Simulation summary

Pd6AuZn (space group C2/m) was studied in r2SCAN meta-GGA, where its heat of formation equals -0.21 eV per atom.

Fe₆Ga₂Al (space group P-3m1, #164) was studied in r2SCAN meta-GGA, where its net spin moment equals 1.66 μ_B/atom.

Within r²SCANh, Sr16Y7Bi8TiO48 (space group P1) is found to have a heat of formation of -2.65 eV per atom.

BaV₃O₈ (space group P2₁/m, #11) was studied in HSE06 hybrid DFT, where its heat of formation equals -2.69 eV per atom.

Y₅TeSe₄ (space group C2/m, #12) was studied in r2SCAN meta-GGA, where its net spin moment equals 0.00 μ_B/atom.

The neutral O vacancy (VO) in Li₂CuO₂ (space group Immm, #71) (O-rich) was studied in r2SCAN meta-GGA, where its formation energy E_f equals 3.58 eV.

Within r2SCAN meta-GGA, Ta₂MnOs (space group Fm-3m, #225) is found to have a heat of formation of -0.25 eV per atom.

Within HSE06 hybrid DFT, Zn3AuGaS5 (space group P1) is found to have a theoretical direct gap Eg^dir of 2.72 eV and a theoretical energy gap including spin-orbit interaction of 2.66 eV.

Within r2SCAN meta-GGA, La₃Ni₄Si₄ (space group Immm, #71) is found to have a heat of formation of -0.76 eV per atom.

Within r²SCAN+rVV10, BiInS (space group C2/m, #12) is found to have a ρ_calc of 6.57 g/cm3, an E_compound − E_competing phases of 49 meV atom⁻¹ and a cohesive energy per atom of 3.17 eV per atom.

Within HSE06 hybrid DFT, Y₃O₄Br (space group Cmcm, #63) is found to have a mean atomic volume of 17.2 Å^3/atom.

The (111) surface of Ni3Pd (space group I4/mmm) was studied in r2SCAN meta-GGA, where its work function equals 4.51 eV.